Simulation summary

| crystal | space group | theory | result |
|---|---|---|---|
| Sc$_{4}$C | P$\bar{3}$m1 | r²SCAN | number of electrons in occupied 3d states per Sc atom 1.8; normalized first moment of the occupied Sc 3d projected density of states about E$_{F}$ -1.33 eV; number of electrons in occupied 2p states per C atom 3.5; normalized first moment of the occupied C 2p projected density of states about E$_{F}$ -2.45 eV |
| MoCrRuPt | Pmmm | r²SCAN | number of electrons in occupied 4d states per Mo atom 5.2; normalized first moment of the occupied Mo 4d projected density of states about E$_{F}$ -2.91 eV; number of electrons in occupied 3d states per Cr atom 5.0; normalized first moment of the occupied Cr 3d projected density of states about E$_{F}$ -2.07 eV; number of electrons in occupied 4d states per Ru atom 7.3; normalized first moment of the occupied Ru 4d projected density of states about E$_{F}$ -2.77 eV |
| C$_{13}$H$_{17}$NO$_{3}$ | P$\bar{1}$ | r²SCAN+rVV10 | number of electrons in occupied 2p states per N atom 3.7; occupied N 2p band center relative to the valence band maximum -5.56 eV |
| CsYW$_{2}$O$_{8}$ | P$\bar{3}$m1 | r²SCAN | number of electrons in occupied 2p states per O atom 4.8; occupied O 2p band center relative to the valence band maximum -1.61 eV |